Simulation summary

| formula | symmetry | method | average volume per atom [Å³ per atom] |
|---|---|---|---|
| Na2MnGeS4 | I-4 | DFT-HSE06 | 24.1 |
| CuAuAl2S4 | I-42m | DFT-HSE06 | 19.7 |